Formula	System	Theory	Remark	Gibbs free energy change at 25 °C from the separated reactants to transition state 1 (Si-F bond-forming step) [kJ mol⁻¹]
etch reaction of Si(SiH3)F2-SiH3 with NH4⁺/F⁻ (silicon cluster model, Si-Si bond breaking, aqueous)	3 further explicit waters, etchant at 1 mol/L, its parts already together, associative path	r2SCAN-D4/SMD//B3LYP-D4	this method missed its lab check; no saddle was found, so a constrained structure stands in for it	24.9
wet-etch reaction in which aqueous F⁻ breaks the Si-Si bond of silicon modeled as a Si(SiH3)F2-SiH3 cluster	3 further explicit waters, etchant at 1 mol/L, associative path	LC-ωPBE-D3(BJ)/SMD//B3LYP-D4	this method missed its lab check; no saddle was found, so a constrained structure stands in for it; in ωB97M-V/SMD it lies below a neighboring minimum, so is no barrier from that side	30.1